ordered Sn0.5Ge0.5S0.5Se1.5 (P3m1, No. 156)
functional: PET-MAD-S 1.6+D3(BJ) (machine-learned potential)
formation energy per atom: -0.30 eV per atom

CoNiSSe (P-6m2)
functional: r²SCAN
remark: doubtful: it includes the strain energy of another functional's geometry
formation energy per atom: -0.24 eV per atom

GeSi5 (P3m1)
functional: PET-OMat-S (machine-learned potential)
formation energy per atom: 0.01 eV per atom

GeInSb3Te7 (P3m1, No. 156)
functional: GGA-PBEsol
remark: doubtful: it includes the strain energy of another functional's geometry
formation energy per atom: -0.14 eV per atom

MgCdW2O6 (R3)
functional: r²SCAN
remark: doubtful: it includes the strain energy of another functional's geometry
formation energy per atom: -1.89 eV per atom

LiVC2O6 (R32, No. 155)
functional: GGA-PBE
formation energy per atom: -1.67 eV per atom

ordered Ta2.5Nb0.5CN2 (Cm, No. 8)
functional: PET-OMat-S (machine-learned potential)
formation energy per atom: -0.90 eV per atom

Cu2NBr (P-4m2, No. 115)
functional: PET-OMAD-S (machine-learned potential)
formation energy per atom: 0.37 eV per atom

TiSiC2 (P3m1)
functional: GGA-PBEsol
formation energy per atom: -0.12 eV per atom

monoclinic Y2O3 (C2/m, No. 12)
functional: SevenNet-0 (machine-learned potential)
formation energy per atom: -3.54 eV per atom
experimental value: Y2O3 (C): formation enthalpy = -1905.3 kJ/mol (298 K)

NiAs-type PtSn (P63/mmc, No. 194)
functional: GGA-PBE
formation energy per atom: -0.57 eV per atom
experimental value: formation enthalpy = -117 kJ/mol, or -0.607 eV/atom (NiAs type, 298 K)

Ge2Sc2Te5 (P-3m1, No. 164)
functional: LDA
remark: doubtful: it includes the strain energy of another functional's geometry
formation energy per atom: -0.63 eV per atom

Mg14AlGa (Amm2)
functional: r²SCAN
remark: doubtful: it includes the strain energy of another functional's geometry
formation energy per atom: 0.00 eV per atom

CoFeNi6 (Cmmm, No. 65)
functional: GGA-PBEsol
formation energy per atom: -0.03 eV per atom

Al4TeSe2S (Cm)
functional: PET-OMat-S (machine-learned potential)
formation energy per atom: -0.41 eV per atom

CoPd2NiGe4 (Pm, No. 6)
functional: MACE-MPA-0 (machine-learned potential)
formation energy per atom: -0.32 eV per atom

Ga2AlAs3 (P3m1, No. 156)
functional: PBE+D3(BJ)
formation energy per atom: -0.36 eV per atom

BiGaO2Te (I4mm, No. 107)
functional: r²SCAN
formation energy per atom: -0.90 eV per atom

rutile NbO2
functional: revTPSS
remark: doubtful: it includes the strain energy of another functional's geometry
formation energy per atom: -2.49 eV per atom
experimental value: formation enthalpy = -797 kJ/mol, or -2.75 eV/atom (rutile type)

InBN2 (P3m1, No. 156)
functional: SevenNet-l3i5 (machine-learned potential)
formation energy per atom: 0.13 eV per atom

YInB2N4 (Cm)
functional: r²SCAN
formation energy per atom: -0.57 eV per atom

cubic perovskite NaSbO3
functional: GGA-PBEsol
formation energy per atom: -1.47 eV per atom

ordered K0.5Li0.5Ge (Imm2, No. 44)
functional: PET-MAD-S 1.6 (machine-learned potential)
remark: doubtful: it relaxed to a cell whose proportions differ from the given one's by over 8%
formation energy per atom: 0.08 eV per atom

LiCaNi2Ga2 (Cmcm)
functional: GGA-PBE
formation energy per atom: -0.40 eV per atom